AgCu5Al2 (space group R-3m) by PET-OMat-S (machine-learned potential) → VRH shear modulus G 30.77 GPa, Young's modulus E in the Hill approximation 85.31 GPa, C11 212.1 GPa, C12 91.89 GPa, C13 74.14 GPa, C33 218.5 GPa
In4SbAs3 (space group P-43m) by DFT-PBEsol → cell length a 6.185 Å, mass per unit volume 5.655 g/cm³, average nearest-neighbor distance ⟨dNN⟩ 2.665 Å, d_min(As–first shell) 2.651 Å, longest As–neighbour distance in the first coordination sphere 2.651 Å
ordered AlP₀.₅Sb₀.₅ (space group #160), -1.6% (112̄0) biaxial strain by DFT-PBEsol → cell volume per atom 24 Å3/atom
NaCoTaO₄ (space group #95) by PBE+U → cell length a 6.364 Å, lattice constant c 8.603 Å
cubic CsPbBr₃ (space group #221) by PW91 → electron effective mass m* 0.23 m₀
CdSb (space group #61), +0.75% (001) biaxial strain by MACE-MPA-0+D3(BJ) (machine-learned potential) → strain-induced change in total energy 0.773 meV/atom, average of the two in-plane principal stresses (tension taken as positive) 0.567 GPa
Hg₃S₂Te (space group #119), lattice parameters set to Cd₃S₂Te values by WC → Debye temperature derived from elastic moduli 130.0 K
BaSrHf₂O₆ (space group #123) by SCAN → calculated band gap 4.2 eV